Simulation summary

Task: estimate the optB88-vdW//rev-vdW-DF2 result for CH3C(CH3)C(CH3)CH3 on Ru(10-15) (remark: the same calculation in rev-vdW-DF2 missed its lab check).
Answer: energy of adsorption (negative = exothermic) -1.93 eV and formation energy (reference species: CH4(g), H2(g)) 2.54 eV